Within DFT-r2SCAN, Mg2Ir3Zn6 intermetallic (space group #12) is found to have a plasma frequency of 4.39 eV, a rms Fermi velocity of 5.25 ×10⁵ m/s, a resistivity times mean free path of 14.2 ×10⁻¹⁶ Ω m², a lowest plasma frequency of 3.11 eV, a highest plasma frequency of 5.34 eV and a resistivity times mean free path along best axis of 9.95 ×10⁻¹⁶ Ω m².
La3Si5 (space group Cmcm) was studied in DFT-r2SCAN, where its mean interband ε2 from 800 to 2500 nm equals 32.
ordered La4Sb2.5As0.5 (space group #82) was studied in r2SCAN+rVV10, where its states at the Fermi level equals 1.11 per eV per atom.
Within DFT-r2SCAN, CrO6PbSe (space group #5) is found to have a hole mass (at 20° from the normal to the ab plane) of 2.6 m_e, a hole mass (along b) of 6.0 m_e and a hole mass (at 20° from a) of 12 m_e.
Within DFT-r2SCAN, the magnesium scandium sulfide MgSc8S4 (space group #87) is found to have an elastic constant (C11) of 105 GPa, an elastic constant (C12) of 55.5 GPa, an elastic constant (C13) of 44.4 GPa, an elastic constant (C33) of 147 GPa, an elastic constant (C44) of 52.0 GPa and an elastic constant (C66) of 38.7 GPa.
Within DFT-HSE06, Tl2Ag2PtO6 (space group C2/m) is found to have a computed band gap of 1.38 eV.
the strontium copper palladium fluoride SrCuPdF6 (space group #149) was studied in DFT-r2SCAN, where its mean electron effective mass equals 40.00 electron masses.
the scandium ruthenium aluminum germanide Sc3RuAl3Ge2 (space group #189) was studied in DFT-r2SCAN, where its nearest neighbours (Ru–Al) equals 2.57 Å, its nearest neighbours (Al–Ge) equals 2.61 Å and its nearest neighbours (Sc–Ru) equals 2.79 Å.
the lanthanum manganese indium selenide LaMnInSe3 (space group #63) was studied in r2SCAN+rVV10, where its mean electron effective mass equals 4.30 electron masses.
Within DFT-r2SCAN, B2H8Pu (space group #166) is found to have an electrons per atom (filled shells, H 1s) of 0.9 and a band centre from the Fermi level (filled shells, H 1s) of -7.20 eV.
Within r2SCAN+rVV10, C12H15BrN2O2 (space group #11) is found to have an elastic constant (C11) of 20.4 GPa, an elastic constant (C12) of 5.6 GPa, an elastic constant (C13) of 13.8 GPa, an elastic constant (C22) of 24.4 GPa, an elastic constant (C23) of 2.9 GPa and an elastic constant (C33) of 34.2 GPa.
Ca5InAl5 (space group P-6m2) was studied in DFT-r2SCAN, where its nearest neighbours (Al–Al) equals 2.69 Å, its nearest neighbours (Ca–Al) equals 3.05 Å and its nearest neighbours (Ca–In) equals 3.23 Å.